DFT results

silver antimony telluride (AgSbTe2) (P-3m1), neutral silver-on-antimony antisite (site 1 of 2), 36-site supercell by r²SCAN+SOC -> density of states within about 0.4 eV of the Fermi energy 0.423 states/eV per atom
CaPd6In6 (Immm) by r²SCAN+SOC -> density of states within about 0.4 eV of the Fermi energy 0.485 states/eV per atom
Ti4CrPd3 (P4/mmm), (110)-oriented surface, 6.2 Å thin film by GGA-PBEsol -> computed E_g 0.00 eV
Sc2PtSn, (110)-cut slab, ≈9-Å-thick layer, indices in the ordered crystal's lattice basis by GGA-PBEsol -> density of states within about 0.2 eV of the Fermi energy 0.440 states/eV per atom
Zr3Pd2Al (P4/mmm), zirconium-site yttrium (next to 4 Al, 4 Pd and 4 Zr), 1/12 substitution by rev-vdW-DF2 (remark: doubtful: it includes the strain energy of another functional's geometry) -> energy of substitution 0.23 eV
RbBeI3 (C2/m), (001)-oriented surface, 18.0 Å thin film by r²SCAN -> surface energy γ 0.05 J m⁻²
AuInSn (F-43m), neutral indium-on-gold antisite, 24-site supercell by LAK (remark: doubtful) -> density of states within about 0.4 eV of the Fermi energy 0.322 states/eV per atom
MgPt5Ag2 (I4/mmm), (100)-oriented surface, 5.9 Å thin film by HSE -> computed E_g 0.00 eV